Calculated properties

ZrRu<sub>4</sub>Al<sub>3</sub> (P4/mmm) by r2SCAN meta-GGA → ω<sub>p</sub> 5.1 eV, Fermi-surface rms of the electron group velocity 0.43 ×10⁶ m/s, DOS at E<sub>F</sub> summed over both spin channels 0.76 per eV per atom, electron-phonon interaction constant λ<sub>el</sub>-ph 0.34, transport electron-phonon coupling constant 0.35, λ<sub>tr</sub>-weighted median phonon energy 19 meV
CeRh<sub>3</sub> (Pm-3m) by r2SCAN meta-GGA → ω<sub>p</sub> 5.5 eV, Fermi-surface rms of the electron group velocity 0.49 ×10⁶ m/s, DOS at E<sub>F</sub> summed over both spin channels 0.78 per eV per atom, electron-phonon interaction constant λ<sub>el</sub>-ph 0.32, transport electron-phonon coupling constant 0.35, λ<sub>tr</sub>-weighted median phonon energy 15 meV
RhIrAl<sub>2</sub> (Fm-3m) by PBEsol+SOC → ω<sub>p</sub> 4.4 eV, Fermi-surface rms of the electron group velocity 0.51 ×10⁶ m/s, ħω_ln 18 meV, λ-weighted rms phonon frequency √⟨ω²⟩ 26 meV, electron-phonon coupling constant λ times mean square phonon energy 120 meV², phonon energy ħω where cumulative λ(ω) reaches λ/2 19 meV
Ni3In2Se2 (R-3m) by r2SCAN meta-GGA → plasma frequency along the a axis 3.5 eV, ω<sub>p</sub> (E ∥ c) 2.5 eV